Computed values

a free-standing (10-10) film of 6 cation layers cut from wurtzite (P63mc) ZnO, 2×1 cell, bare, doped with 1 Be for Zn per 34 Å² cell, dopants in the second cation layer / LDA on r2SCAN+rVV10 geometries (remark: not checked against measurements) / solution energy (taking up wurtzite BeO and giving off wurtzite ZnO) 0.540 eV per Be / Δ(E_vac,near − E_vac,far) on doping (faces near to and far from the dopants) 0.06 eV
a-HfO2 terminated by OH at an areal density of 6.7 nm⁻², band of the symmetric Mo-O stretch of O bonded to Hf and Mo (mixed with the bend of OH bonded to two Hf; 2 modes per cell) at the reacting site after the step O-H* + MoO2Cl2 → O-MoO2Cl* + HCl, 1.2 nm² cell / rev-vdW-DF2 (remark: not checked against measurements; one small patch, and a learned potential made the glass; the product may have lower forms) / I_IR per cell (E ⊥ surface) 110 km/mol
gaseous SnS2, name: tin disulfide / binary-encounter-Bethe (BEB) theory on G0W0 levels//ωB97X-D3(BJ) (remark: this method missed its lab check) / peak electron-impact TICS 12.3 Å²
2H-MoS2 (#194), N_S-Cl_S pair, 2H polytype, at the measured lattice, charge -1, Cs symmetry, atom: the defect's N, with 3 Mo as neighbours / r²SCAN / on-site IFC along the stiffest principal axis (rest of the lattice fixed) 17.5 eV/Å² / intermediate principal value of the onsite force-constant tensor Φ_ii (all other atoms clamped) 16.2 eV/Å² / lowest eigenvalue of the single-atom Hessian (all other atoms frozen) 13.8 eV/Å²
cyclo[C(CH2O)CHCHCHCH]* on Pt(111) / rev-vdW-DF2 (remark: this method missed its lab check) / formation energy (gas-phase references: H2O, CH4, H2) 6.00 eV
indium gallium oxide (amorphous, 2 In per 1 Ga), O atom (bonded to 2 In and 1 Ga; 2.83 Å from the defect) at an O vacancy (charge 0; the missing O was bonded to 1 In and 2 Ga; nearest metals In at 1.8 Å, Ga at 1.8 Å, Ga at 2.7 Å, Ga at 3.0 Å and In at 3.6 Å) / r²SCAN (remark: not checked against measurements; a learned potential made the glass; the structure isn't a minimum in HSE06; it may ionize in a larger cell; with the core hole its sign may differ) / ΔE_B(O 1s, initial state) with respect to the pristine-film O average -0.48 eV / initial-state ΔBE(O 1s) vs. the same atom without the defect 0.08 eV
gaseous HfF2(OH)2, name: difluorodihydroxohafnium / binary-encounter-Bethe (BEB) theory on G0W0 levels//ωB97X-D3(BJ) (remark: not checked against measurements) / total EI cross section (200 eV) 9.06 Å² / total EI cross section (500 eV) 5.81 Å² / total EI cross section (1000 eV) 3.65 Å²
Al2O3 (amorphous, 7.2 surface OH per nm²), C atom (in a molecule with no bond to the surface; bonded to 3 C and Pt) of intact adsorbed Pt(MeCp)Me3, coverage 0.90 per nm² / PBEsol ΔSCF on r2SCAN+rVV10 geometries (remark: not checked against measurements; one small patch, and a learned potential made the glass; the surface is metastable, as it has a lower form) / core-level C 1s binding-energy shift (relative to C bonded to 3 C and Pt in gaseous Pt(MeCp)Me3) -0.81 eV